r2SCAN+rVV10, from the optical spectrum predicts that Ba3La2Ge2S4 in R-3m has a plasma energy of the free electrons of 2.23 eV.
HSE06 with spin-orbit coupling gives ordered Sr0.5Ca0.5In2SbAs in P-3m1 a band gap by HSE06 with spin-orbit coupling of 0.17 eV and an inversion energy by HSE06 (negative if inverted) of 0.17 eV.
r2SCAN+U+rVV10 predicts that Be2Ni3O8 in R-3m has a bulk modulus of 177 GPa.
r2SCAN, Reuss's bound at 300 K predicts that Ti5B6 in Cmmm has a Reuss bulk modulus at 300 K by r2SCAN of 216.1 GPa.
DFT-r2SCAN predicts that Zr3NbN4 in Pm-3m has a bulk modulus of 276 GPa.
r2SCAN+rVV10 gives the (0001) surface plane of KCu3Se2 in P-3m1 (remark: may be polar) a surface energy of 0.69 J/m².
DFT-HSE06 predicts that V5S8 in C2/m has a computed band gap of 0.39 eV.
r2SCAN+rVV10 predicts that NbIn4S2 in P-3m1 has a magnetic moment of 0.00 μB per atom.
DFT-r2SCAN gives the (010) surface of Ti2PoO6 in P-1 a surface energy of 0.75 J/m².
DFT-HSE06 predicts that Be6Al4Si8C11N4 in P3m1 (temperature: 300) has a mean lattice thermal conductivity with one isotope of each element at 300 K by the Boltzmann equation in HSE06 of 128.74 W/(m K), a share of the heat-carrying phonons' scattering that is by four-phonon collisions at 300 K by the Boltzmann equation in HSE06 of 2.0 % and a free path beyond which half of the heat is carried at 300 K by the Boltzmann equation in HSE06 of 172.7 nm.
DFT-HSE06 predicts that In2SnS in I-42d has a magnetic moment of 0.00 μB per atom.
DFT-r2SCAN predicts that SrTmInO4 in Pmc21 has a volume of 13.7 Å³ per atom.